{"formula": "PbCdSe2", "sg": "P3m1, trigonal", "xc": "PET-OMat-S (machine-learned potential)", "V/N [Å3/atom]": 34.9}
{"formula": "Ru2Cl3Br3", "sg": "Pm, monoclinic", "xc": "r2SCAN+D3(BJ)-ATM", "remark": "doubtful", "density of electronic states g(E) within roughly 0.4 eV on either side of the Fermi level [states/eV per atom]": 0.551}
{"formula": "HfTi3O8", "sg": "Cm, monoclinic", "case": "-1% biaxial strain in the (100) plane", "xc": "PW91", "V/N [Å3/atom]": 12.7}
{"formula": "AgCl (silver chloride)", "sg": "F-43m, cubic", "case": "+1% uniaxial strain along [110]", "xc": "GGA-PBE", "crystal density [g/cm^3]": 4.290, "average nearest-neighbor distance ⟨d_NN⟩ [Å]": 2.619, "minimum first-shell distance around Ag [Å]": 2.619, "longest Ag–neighbour distance in the first coordination sphere [Å]": 2.624, "average lateral strain [%]": -0.447, "experiment": "unstrained AgCl (chlorargyrite, Fm-3m): density = 5.571 g/cm³ (X-ray)"}
{"formula": "Al4NPAs2", "sg": "R3m, rhombohedral", "xc": "PET-OMat-S (machine-learned potential)", "frequency of the lowest Γ-point optical mode (negative values denote imaginary frequencies) [cm-1]": 57.29}
{"formula": "Zn2Cd2O3S", "sg": "P4/mmm, tetragonal", "xc": "GGA-PBEsol", "crystal density [g/cm^3]": 6.845, "average nearest-neighbor distance ⟨d_NN⟩ [Å]": 2.187, "a-axis lattice constant [Å]": 3.332, "c [Å]": 9.518, "mean bond length between the Zn site and its 6 nearest neighbours [Å]": 2.364}
{"formula": "KScTi2O6", "sg": "Amm2", "case": "at 10 GPa", "xc": "MACE-MPA-0 (machine-learned potential)", "V/N [Å3/atom]": 11.4}
{"formula": "Zr2WMoN4", "sg": "Cm", "case": "-1% biaxial strain in the (001) plane", "xc": "r2SCAN meta-GGA", "V/N [Å3/atom]": 11.0}